Simulation summary

r²SCAN ΔSCF on r²SCAN+rVV10 geometries predicts that a Si atom (in C2H6ClSi; bonded to 2 C and Cl, and to Ti of the surface) of reacted SiMe2Cl2 (split into C2H6ClSi (on Ti) and Cl (on Ti)) on clean TiN(100) (at a coverage of 0.86/nm²) (remark: not checked against measurements; other products may be lower) has a core-level Si 2p3/2 binding-energy shift (relative to Si bonded to 2 C and 2 Cl in gaseous SiMe2Cl2, after adding the adsorbate-free surface's work function) of -5.19 eV, an initial-state part of the Si 2p3/2 shift (relative to Si bonded to 2 C and 2 Cl in gaseous SiMe2Cl2, after adding the adsorbate-free surface's work function) of -2.74 eV and a final-state (screening) part of the Si 2p3/2 shift (relative to Si bonded to 2 C and 2 Cl in gaseous SiMe2Cl2, after adding the adsorbate-free surface's work function) of -2.45 eV.